First-principles data

Formula & Space group & Case & Method & Reflectance difference between polarizations at 800 nm [points] \\
\hline
Ti7AlN8 & Fm-3m & - & DFT (r2SCAN) & 0 \\
Al4Pt2Mg & R-3m & wavelength: 800, thickness: 10 & DFT (PBEsol) & 1 \\
Zr14Al3Ca2N19 & P3m1 & - & DFT (r2SCAN) & 2 \\